DFT results

crystal & space group & functional & remark & result \\
\hline
NaCuZrO$_3$ & Cmcm & HSE06 & - & calculated min. direct gap 4.107 eV \\
MnGe$_4$S$_5$ & I4 & PET-OMat-S (machine-learned potential) & not the ground state & mean atomic volume 20.3 Å3/atom \\